First-principles data

According to r²SCAN, the (101̄1) Ta₄Nb₃ surface (space group No. 166) (top layer a half-occupied layer of Nb, then Nb and Ta) has a surface energy of 2.65 J/m².

At the r²SCAN level, the (110) Ba₄InIr₃O₁₂ surface (space group No. 12) (top layer In, then Ba) shows a work function of 3.94 eV.

At the r²SCAN with HSE06 band edges level, a sulfur self-interstitial (Sᵢ) in ordered ZnSe₀.₂₅S₀.₇₅ (space group No. 215) (in the growth limit that most favours this defect) shows a formation energy with Fermi level in mid gap of 2.26 eV.

At the r²SCAN+rVV10 with HSE06 band edges level, a manganese dopant on an antimony site (Mn_Sb) in YSbS₃ (space group No. 11) (remark: further charges may be stable) shows a unpaired electrons (charge -1) of 5.